First-principles data

We ran r2SCAN+rVV10 on a free-standing (0001) film of 4 cation layers cut from hexagonal (P-3m1) La2O3 (indexed on a 3.9 × 3.9 × 6.1 Å cell, 2×2 cell, with 2 × (O added as a peroxide) on each face per 53 Å² cell) (remark: not checked against measurements) and found that its in-plane surface stress τ in the direction of the 7.86 Å cell vector (positive in tension) is 1.90 N/m, its surface stress in the in-plane direction orthogonal to the 7.86 Å edge of the surface cell (positive values tensile) is 0.40 N/m and its absolute off-diagonal component of the surface stress tensor, with one axis along the 7.86 Å cell edge is 0.36 N/m.
When the band of the rock of CH3 bonded to N (mixed with the rock of CH3 bonded to C; the lower in wavenumber of 2 such; 4 modes per cell) at the reacting site after the step Hf(NEtMe)4 → Hf(NEtMe)3* + NEtMe* on adsorbate-free Ge(100) with tilted dimers in a p(2×2) arrangement (A_cell = 1.3 nm²) is calculated with PBEsol (remark: another conformer than in r2SCAN+rVV10; the product may have lower forms), the intensity-weighted mean harmonic frequency is 1076 cm⁻¹.
We ran harmonic transition-state theory on optB88-vdW//rev-vdW-DF2 on the reaction N2* → 2 N* on Ir(100) (remark: the same calculation in rev-vdW-DF2 missed its lab check on barriers) and found that its log10 of the rate constant of the forward reaction in s⁻¹ at 200 °C is -0.7, its log10 of the rate constant of the forward reaction in s⁻¹ at 300 °C is 1.4, its log10 of the rate constant of the forward reaction in s⁻¹ at 400 °C is 2.9, its base-10 logarithm of the per-site reverse rate constant in s⁻¹ at 300 °C and unit coverages is 5.2 and its log₁₀ of the surface reaction probability per collision from the gas phase at 300 °C is -8.3.
When SiIN(CH₃)₂ surface species on a Mo₅Si₃(110) slab with silicon termination is calculated with RPBE//rev-vdW-DF2 (remark: the same calculation in rev-vdW-DF2 missed its lab check), the formation energy with respect to gaseous CH₄, NH₃, SiH₄, HI and H₂ is 1.04 eV.
We ran B2GP-PLYP-D3(BJ)//ωB97X-D3(BJ) on the gas-phase dissociation YPhCl2 → YPhCl + Cl (remark: not checked against measurements) and found that its bond dissociation energy (BDE) at 0 K is 5.34 eV.
We ran r2SCAN on r2SCAN+rVV10 geometries on intact adsorbed Hf(OtBu)4 on hydroxylated α-Al₂O₃(0001) (15.3 bridging OH/nm²) (0.73 nm⁻² coverage) and found that its change in the vacuum energy level from the adsorbate-free to the adsorbate-covered surface is -0.09 eV.
When the reaction WCl4* → WCl3* + Cl* (further dissociation; following WCl5 → WCl4* + Cl*; the grafted W is bonded to four Al of the surface) on Al(111) surface, no adsorbates or surface termination groups (lateral cell area of 1.10 nm²) is calculated with r2SCAN+rVV10 (remark: not checked against measurements), the reaction energy ΔE is 0.60 eV and the E_rxn to the product, at the best site located is 0.25 eV.
When an interfacial Ge dangling bond (Si₂Ge back-bonds) at SiO₂ on unstrained Si₀.₅Ge₀.₅(001) (0.5 Å into the Si0.5Ge0.5 from interface 2, total charge 0, reaction: Ge• + H2O → Ge-OH + H) is calculated with r2SCAN+rVV10 (remark: one path at one site in one model; the released atom ends up bonded, not free; not checked against measurements), the barrier for the forward reaction is 1.18 eV, the backward barrier is 0.85 eV and the energy change of the reaction (products minus reactants) is 0.33 eV.
We ran r2SCAN+rVV10 on rev-vdW-DF2 geometries on an ordered monolayer of the carboxylic acid C9H18O2 (R-COOH → RCOO* + ½ H2, R = octyl) on bare (100) surface of TiC (5.36 × 10¹⁴ molecules/cm², 1 per cell) (remark: this kind of calculation missed its lab check; such changes were mostly too negative) and found that its work function shift ΔΦ on coating is -0.35 eV.
We ran LAK on r2SCAN geometries on AlN (hexagonal, P63mc) with 2.78% Sc occupancy on the Al site (1.3×10²¹ cm⁻³) (periodic charge-neutral doping, pristine r2SCAN lattice constants, SOC not included) (remark: not checked against measurements) and found that its centre of the Sc d level in the conduction band measured from the top of the valence band is 5.85 eV, its lowest energy of the scandium d level in the conduction band, referenced to the top of the valence band is 5.54 eV, its highest energy of the Sc d manifold in the CB relative to the VB edge is 6.30 eV, its Sc d-level occupancy (level in the CB) is 0.0 % and its degree of localisation on Sc of the Sc d level in the conduction band is 71 %.
When the gas-phase dissociation Ir(CO)(PMe3) → Ir(PMe3) + CO is calculated with CCSD(T)//ωB97X-D3(BJ) (remark: not checked against measurements), the bond dissociation energy (BDE) at 0 K is 2.21 eV.
When a substitutional Cd impurity at the Ga site complexed with a substitutional Mg impurity at the Ga site in wurtzite gallium nitride (spin magnetic moments of 1 and 0 μB in charge states -1 and -2, respectively) is calculated with DD-r2SCAN (remark: the pair isn't bound at some charges; such values missed their lab check), the vertical emission energy for recombination of a conduction band electron with the defect in charge state -1 is 1.72 eV, the E_opt (vertical), electron photoionization to the conduction band from charge -2 is 2.75 eV, the vertical emission energy for radiative hole capture at charge state -2 is 0.94 eV and the vertical photoionization energy for hole emission from charge state -1 is 1.97 eV.
When an O atom (of a hydroxyl; neighbours Ga at 2.03 Å (which has 4 O), Ga at 2.10 Å (5 O), Zn at 2.36 Å (5 O); H at 0.981 Å; 0.98 Å from the defect) at interstitial H (charge +1; as a hydroxyl; nearest metals Ga at 2.4 Å, Ga at 2.4 Å, Ga at 2.5 Å, Ga at 2.9 Å and Zn at 3.1 Å) in amorphous Ga-Zn mixed oxide with a molar Ga-to-Zn ratio of 5:1 (1 eV line broadening, absolute energy scale set by the measured peak of ZnO) is calculated with LAK with a full core hole on r2SCAN geometries (remark: such values missed their lab check; a learned potential made the glass), the oxygen K-edge photoabsorption onset (defined by σ reaching 0.25 Mb) is 533.58 eV, the centroid energy of the O K-edge absorption spectrum between 528 and 548 eV is 539.26 eV, the O K-edge XAS peak position (1st of 2 peaks) is 535.1 eV and the O K-edge XAS peak position (peak 2 of 2) is 538.8 eV.
We ran LC-ωPBE-D3(BJ)/SMD//B3LYP-D4 on the aqueous etch step in which OH⁻ breaks the Si-O bond of the Ti-silicate cluster SiF₃-OTi(OH)₃ (associative pathway, 3 additional explicit waters, etchant concentration 1 mol/L) (remark: this method missed its lab check; includes the metal's uptake of water; the metal may hold too few waters; forms with a further bridge, which can be much lower, were left out) and found that its ΔG_RC relative to isolated reactants (T = 25 °C) is -39.2 kJ/mol, its activation free energy ΔG‡ from the isolated reactants to TS1 at 25 °C (H transfer with formation of the Si-O bond) is -21.5 kJ/mol, its ΔG for forming the first intermediate, an adduct, from the separate reactants at 25 °C is -61.8 kJ/mol, its ΔG(separated reactants → transition state 2) for forming the Si–O bond at 25 °C is -27.2 kJ/mol, its relative free energy at 25 °C of the adduct formed as the second intermediate, with the sum of the isolated reactants set to zero is -39.1 kJ/mol and its Gibbs free energy change for forming the third intermediate (adduct) from the isolated reactants at 25 °C is -37.9 kJ/mol.
We ran DD-RSH-CAM on a substitutional Ga impurity at the Ge site in triclinic ordered GeSe₀.₂₅S₀.₇₅ (P1̄) (ordered-alloy cell, site 2i, S coordination number 3, mean interatomic distance to these S atoms 2.44 Å) and found that its nearest-neighbour Ga–S distance, charge state +1 is 2.31 Å, its displacement of Ga from the lattice site in charge state +1 is 0.30 Å, its nearest-neighbour Ga–S distance, charge state 0 is 2.41 Å, its displacement of Ga from the lattice site in charge state 0 is 0.11 Å, its nearest-neighbour Ga–S distance, charge state -1 is 2.59 Å and its displacement of Ga from the lattice site in charge state -1 is 0.22 Å.
We ran r2SCAN on HSE06 geometries on a substitutional Al impurity at the Hf site complexed with a substitutional La impurity at the Zr site in ordered Hf₀.₅Zr₀.₅O₂ (Pc) (polar orthorhombic phase, Hf and Zr in alternate (001) planes, charge -1, spin 1/2, about C1 symmetry, nucleus: O with 2 Zr at 2.05 to 2.16 Å and 1 Hf at 2.12 Å, 4.57 Å from the atom with the most spin) (remark: this charge is never the stable one) and found that its ¹⁷O quadrupole coupling constant is 1.50 MHz and its spin-up minus spin-down electron count in the atom's Voronoi cell is 0.019 electrons.
When gaseous WCl2I3 is calculated with ωB97M-V//ωB97X-D3(BJ), the 2S + 1 of the lowest-energy spin state is 2.
When Sb on Zn's site in MgZn3Se4 (P-43m) (an ordered alloy, with the pure elements as reservoirs) is calculated with HSE06 (remark: not checked against measurements), the E_form at the VBM (q = -1) is 5.94 eV.
We ran r2SCAN on Au_i in amorphous Al₂O₃ (defect charge +1, ensemble average over cells) (remark: a learned potential made the glass) and found that its Au Bader charge, initial configuration of migration is 0.36 e, its N↑ − N↓ in the initial state of migration is 0.0 Bohr magnetons, its distance from Au to its nearest atom at the start of migration is 2.06 Å and its network deformation energy of the glass in the initial configuration of the diffusion hop is 1.03 eV.
We ran RPBE//rev-vdW-DF2 on an adlayer of AlF on Al-terminated NiAl(100) (1.0 nm² cell) (remark: not checked against measurements; lies above a mixture of thinner and denser layers in rev-vdW-DF2) and found that its average adsorption energy per adsorbate at a coverage of 6.0 nm⁻² (negative if bound) is -1.92 eV.
We ran LDA on t-phase HfO₂ (P42/nmc) anion-doped with S on 3.12% of the anion sublattice (relaxed lattice, Hf₃₂O₆₂S₂ simulation cell) (remark: the same calculation in r2SCAN+rVV10 missed its lab check; the tetragonal cell is distorted, and is tetragonal only on average) and found that its ΔE relative to the polar Pca2_1 phase is 54.1 meV per formula unit.
When a substitutional Ga impurity at the Zr site complexed with a substitutional Ge impurity at the Zr site in monoclinic zirconia (P2₁/c) (most favourable atomic arrangement for each defect charge) is calculated with r2SCAN (remark: not checked against measurements), the lowest eigenvalue of the elastic dipole tensor in charge state -3, with the Fermi level at the VBM (positive for lattice expansion) is 0.2 eV, the elastic dipole tensor, middle principal component, q = -3, E_F at VBM, positive if the defect expands the lattice is 9.0 eV and the largest principal value of the elastic dipole tensor in charge state -3 with the Fermi level at the VBM (positive for lattice expansion) is 17.8 eV.
When In migration by the interstitial mechanism in TaB2 (P6/mmm) is calculated with r2SCAN (remark: not checked against measurements; the ideal crystal is unstable in this method), the migration barrier within the (001) plane is 2.30 eV, the upper bound on the migration barrier for three-dimensional diffusion is 5.22 eV, the formation energy of the highest transition state for In migration, referenced to bulk In is 14.91 eV, the energy cost of the true interstitial over the most stable form, where it replaces a host atom on its site is 0.46 eV and the interstitial migration energy E_m along a path that never takes a substitutional site is 4.73 eV.
We ran r2SCAN+rVV10 on a surface Mo atom (bonded to 10 Mo, and to Ti and I of the adsorbate; level with the adsorbate-free surface's top heavy atom; one of 2 alike) beside intact adsorbed TiI4 on bare Mo(110) (coverage 0.89 per nm²) (remark: partly dissociated, with a bond stretched by over 18%; at best metastable, as a reacted form is lower) and found that its minimum Mo–Mo bond length is 2.61 Å, its length of the longest molybdenum–molybdenum bond is 3.20 Å, its Mo(surface)-Ti(adsorbate) bond distance is 2.52 Å and its Mo(surface)-I(adsorbate) bond distance is 2.93 Å.
We ran LAK with a full core hole on r2SCAN geometries on an O atom (neighbours Ga at 1.81 Å (which has 4 O), In at 2.01 Å (5 O), Zn at 2.48 Å (5 O)) in amorphous 1:2:1 indium-gallium-zinc oxide (no defects, quench #6, broadening = 1 eV, energy calibrated to expt. ZnO peak) (remark: not checked against measurements; a learned potential made the glass) and found that its O K-edge σ_abs at peak 1 of 3 is 0.85 Mb, its cross section at the 2nd of 3 maxima in the O K-edge NEXAFS is 0.81 Mb and its O K-edge XANES peak cross-section (peak 3 of 3) is 0.43 Mb.
We ran rev-vdW-DF2 on the band of the symmetric C-H stretch of CH3 bonded to In (2 modes per cell) at the reacting site after the step O-SiMe3* + InMe3 → O-InMe2* + SiMe4 (earlier: SiMe3(NMe2) binds at O-H and loses NMe2 as HNMe2) on (101) surface of α-cristobalite SiO₂ with 4.9 Q³ silanols/nm² (A_cell = 1.6 nm²) (remark: such values missed their lab check in r2SCAN+rVV10; the product may have lower forms) and found that its intensity-weighted mean harmonic frequency is 2959 cm⁻¹.
When an In atom (bonded to 6 O at 2.11 to 2.29 Å) in amorphous In-Ga mixed oxide with a molar In-to-Ga ratio of 2:1 (defect-free, melt-quenched sample 6) is calculated with r2SCAN with semicore states (remark: such values missed their lab check, which had only other elements; a learned potential made the glass), the C_Q (e²qQ/h) of ¹¹⁵In is -224 MHz.
We ran LAK on r2SCAN geometries on an O atom (bonded to 1 In, 1 Ga and 2 Zn; 2.74 Å from the defect) at an O vacancy holding one H (charge -1; as H on metal; the missing O was bonded to 2 In and 2 Zn; nearest metals Zn at 1.7 Å, Zn at 2.0 Å, In at 2.1 Å, In at 2.1 Å and In at 3.1 Å) in amorphous 1:1:2 indium-gallium-zinc oxide (remark: such values missed their lab check; a learned potential made the glass; it may ionize in a larger cell; metals trap two of the electrons, and in HSE06 such forms are almost never as stable as charge +1) and found that its electric quadrupole coupling constant C_Q of the O-17 nucleus is -3.30 MHz.
We ran HSE06 ΔSCF on r2SCAN geometries on a substitutional As impurity at the Si site complexed with a substitutional Be impurity at the Si site in 4H-silicon carbide (P6₃mc) (4H polytype, charge -1, on the Si site with 4 C at 1.89 to 1.90 Å, atom: C with 2 Si at 1.86 Å, 1 As at 1.88 Å and 1 Be at 1.91 Å, 1.9 Å from the defect) (remark: such values missed their lab check) and found that its C 1s core-level shift relative to the same site in the perfect crystal is -0.52 eV and its ΔE_B(C 1s) relative to the perfect-crystal C site average is -0.49 eV.
When S trapped at a vacancy of Ti in TiAl3 (I4/mmm) (S next to 3 Ti and 9 Al, one Al atom moved from its own site to a site of Ti, including the vacancy's formation, S taken from H2S with release of H2, removed Ti referred to the pure element) is calculated with RPBE on rescaled r2SCAN geometries (remark: not checked against measurements), the solution energy E_sol excluding zero-point energy is 2.33 eV and the heat of solution with the ZPE correction calculated in r2SCAN is 2.24 eV.
We ran PBE0-D3(BJ) on r2SCAN+rVV10 geometries on the reaction Na-O + NH3 → Na-NH2 + H-O of one molecule with one Na-O bond in Na₂Si₂O₅ in non-crystalline form (at one 2.27 Å bond chosen for a low-lying TS, where the attacked Na has 4 O neighbors and the leaving O has 1 Si and 3 Na, at 88°, 120° and 139° to the bond) (remark: barely checked against measurements; a learned potential made the glass; other bonds change too; probably about 0.2 eV too low, to judge by coupled cluster on molecules; the search is unsure in glasses with a metal; a higher saddle may lie on the way) and found that its barrier height from the molecule's lowest-energy configuration adjacent to the bond is 1.22 eV.
We ran r2SCAN+rVV10 on interstitial Pt in orthorhombic Sb2Se3 (Pnma) (remark: this charge state isn't settled) and found that its nearest-neighbour Pt–Sb distance, charge state +4 is 2.54 Å, its nearest-neighbour Pt–Se distance, charge state +2 is 2.46 Å, its nearest-neighbour Pt–Se distance, charge state 0 is 2.42 Å, its nearest-neighbour Pt–Se distance, charge state -2 is 2.53 Å and its nearest-neighbour Pt–Se distance, charge state -4 is 2.53 Å.